Simulation summary

Within DD-r²SCAN, a substitutional S impurity at the O site (SO) in monoclinic hafnia [P2₁/c] (on the O site with 3 Hf neighbours at a mean 2.08 Å, net spin 0 μB at charge +2 and 1 μB at charge +1) (remark: it has rearranged away from the named sites; a lower electronic state was found; one charge is never the lowest (negative U); such values missed their lab check) is found to have a vertical emission energy if radiative (electron capture at charge +2) of 1.34 eV and a vertical photoionization energy (electron release from charge +1) of 6.17 eV.